DFT results

C vacancy near the interface of SiO2 on 4H-SiC(11-20), in 4H-SiC, 5.3 Å from interface 2, site coordinated by 4 Si
functional: HISS
remark: one site in one model; shallow levels aren't counted
stable charge with the Fermi level at the VBM of 4H-SiC: 2 e
stable charge with the Fermi level at the CBM of 4H-SiC: -2 e